Simulation summary

[PBEsol] tetragonal Sr2TiSnO6 (I4/m, no. 87), (100) surface plane, slab thickness = 11.3 Å: ionization potential (IP) = 6.0 eV
[LDA] hexagonal TiN (P6_3/mmc, no. 194), C substitutional on N, substitution level 1/18: density of states N(E) averaged over approximately EF ± 0.4 eV = 0.358 states/eV per atom